Calculated properties

Calculations on CsPt3Bi (Cmcm) with r2SCAN yield a calculated density of 10.78 g cm⁻³, a cohesive energy E<sub>c</sub> of 4.19 eV/atom and a total density of states (TDOS) at E<sub>F</sub> of 0.39 per eV per atom.

Calculations on Ir<sub>4</sub>CoGd (P6<sub>3</sub>/mmc) with r2SCAN yield a calculated density of 16.24 g cm⁻³, a ΔE vs. competing phases of 101 meV atom⁻¹, a cohesive energy E<sub>c</sub> of 6.52 eV/atom and a total density of states (TDOS) at E<sub>F</sub> of 0.97 per eV per atom.

Calculations on UB2O6 (C2/c) with r²SCAN+rVV10 yield a calculated density of 5.27 g cm⁻³, a ΔE vs. competing phases of -12 meV atom⁻¹ and a cohesive energy E<sub>c</sub> of 6.85 eV/atom. Measurements on it find a density of 5.1 g/cm³ (calculated from X-ray cell, X-ray diffraction).

With PBEsol, we obtain for Pb<sub>2</sub>Tl<sub>5</sub>Pd (I4/m) a calculated density of 11.83 g cm⁻³ and a total density of states (TDOS) at E<sub>F</sub> of 0.48 per eV per atom.

Calculations on Na5InO4 (P-42m) with r2SCAN yield a calculated density of 2.97 g cm⁻³ and a cohesive energy E<sub>c</sub> of 3.34 eV/atom.

Calculations on YCaAs (Pnma) (spin-paired calculation) with PBE yield a calculated density of 4.13 g cm⁻³, a cohesive energy E<sub>c</sub> of 3.87 eV/atom and a total density of states (TDOS) at E<sub>F</sub> of 1.27 per eV per atom.

Calculations on AlBeNi<sub>4</sub>Si<sub>4</sub> (P-3m1) with r2SCAN yield a calculated density of 5.36 g cm⁻³, a ΔE vs. competing phases of 56 meV atom⁻¹, a cohesive energy E<sub>c</sub> of 4.90 eV/atom and a total density of states (TDOS) at E<sub>F</sub> of 0.22 per eV per atom.

With r²SCAN+rVV10, we obtain for Bi<sub>4</sub>Ni<sub>2</sub>Mg (Cmcm) a calculated density of 9.68 g cm⁻³, a ΔE vs. competing phases of -26 meV atom⁻¹, a cohesive energy E<sub>c</sub> of 3.23 eV/atom and a total density of states (TDOS) at E<sub>F</sub> of 0.41 per eV per atom.

With PBE, we obtain for W<sub>3</sub>BP<sub>2</sub> (Amm2) a calculated density of 13.03 g cm⁻³, a ΔE vs. competing phases of 64 meV atom⁻¹, a cohesive energy E<sub>c</sub> of 6.74 eV/atom and a total density of states (TDOS) at E<sub>F</sub> of 0.37 per eV per atom.

Calculations on Be<sub>2</sub>MoB (R-3m) with PBE yield a calculated density of 5.76 g cm⁻³, a ΔE vs. competing phases of 253 meV atom⁻¹, a cohesive energy E<sub>c</sub> of 5.05 eV/atom and a total density of states (TDOS) at E<sub>F</sub> of 0.20 per eV per atom.

With r²SCAN+rVV10, we obtain for PbK<sub>3</sub>Sb<sub>3</sub> (Cm) a calculated density of 4.32 g cm⁻³, a ΔE vs. competing phases of 22 meV atom⁻¹, a cohesive energy E<sub>c</sub> of 2.51 eV/atom and a total density of states (TDOS) at E<sub>F</sub> of 0.03 per eV per atom.

Calculations on AlMgNaF<sub>6</sub> (P2<sub>1</sub>) with r2SCAN yield a calculated density of 3.02 g cm⁻³ and a cohesive energy E<sub>c</sub> of 4.98 eV/atom.

Calculations on Ta<sub>3</sub>Si<sub>5</sub>P (C2) with r2SCAN yield a calculated density of 9.22 g cm⁻³, a ΔE vs. competing phases of 83 meV atom⁻¹, a cohesive energy E<sub>c</sub> of 6.07 eV/atom and a total density of states (TDOS) at E<sub>F</sub> of 0.24 per eV per atom.

With r2SCAN, we obtain for AlNi<sub>2</sub>UCe (Cmmm) a calculated density of 9.28 g cm⁻³, a cohesive energy E<sub>c</sub> of 4.79 eV/atom and a total density of states (TDOS) at E<sub>F</sub> of 0.978 per eV per atom.

Calculations on NaF (Pm-3m) with r²SCAN+D3 yield a calculated density of 3.28 g cm⁻³. In the lab, NaF (cubic, Fm-3m) shows a density of 2.804 g/cm³ (single crystal, 300 K).

Calculations on Li2NiFeO4 (C2/c) with r²SCAN+U yield a calculated density of 4.57 g cm⁻³ and a ΔE vs. competing phases of 26 meV atom⁻¹.

With r2SCAN, we obtain for HfO<sub>2</sub> (P4<sub>2</sub>/nmc) a calculated density of 10.50 g cm⁻³, a ΔE vs. competing phases of 48 meV atom⁻¹ and a cohesive energy E<sub>c</sub> of 7.77 eV/atom. When HfO2 (monoclinic, P21/c) is measured, the cohesive energy is 7.6959 eV per atom (0 K). When HfO2 (phase not stated) is measured, the density is 10.2 g/cm³.

Calculations on SnMn<sub>2</sub>Cl<sub>6</sub> (Pnnm) with r²SCAN+U yield a calculated density of 3.23 g cm⁻³ and a ΔE vs. competing phases of 43 meV atom⁻¹.

With r2SCAN, we obtain for AcAu2 (C2/m) (no spin) a calculated density of 12.75 g cm⁻³, a cohesive energy E<sub>c</sub> of 4.34 eV/atom and a total density of states (TDOS) at E<sub>F</sub> of 0.511 per eV per atom.

With r2SCAN, we obtain for Ca4Ni3C5 (C2/m) a calculated density of 3.24 g cm⁻³, a ΔE vs. competing phases of 336 meV atom⁻¹, a cohesive energy E<sub>c</sub> of 4.96 eV/atom and a total density of states (TDOS) at E<sub>F</sub> of 0.28 per eV per atom.

Calculations on BeCa<sub>2</sub>P<sub>2</sub> (Pnma) with r²SCAN+rVV10 yield a calculated density of 2.45 g cm⁻³, a ΔE vs. competing phases of 8 meV atom⁻¹ and a cohesive energy E<sub>c</sub> of 4.23 eV/atom.

Calculations on NiLi<sub>2</sub>O<sub>3</sub> (C2/m) with r2SCAN yield a calculated density of 4.24 g cm⁻³, a ΔE vs. competing phases of -81 meV atom⁻¹ and a cohesive energy E<sub>c</sub> of 4.39 eV/atom.

With PBE, we obtain for OsRe<sub>3</sub>Zr<sub>2</sub> (P6<sub>3</sub>/mmc) a calculated density of 14.83 g cm⁻³, a ΔE vs. competing phases of -17 meV atom⁻¹, a cohesive energy E<sub>c</sub> of 7.78 eV/atom and a total density of states (TDOS) at E<sub>F</sub> of 0.89 per eV per atom.

With r2SCAN, we obtain for In<sub>2</sub>CoHf<sub>5</sub> (I4/mcm) a calculated density of 11.89 g cm⁻³, a ΔE vs. competing phases of 43 meV atom⁻¹, a cohesive energy E<sub>c</sub> of 5.39 eV/atom and a total density of states (TDOS) at E<sub>F</sub> of 0.75 per eV per atom.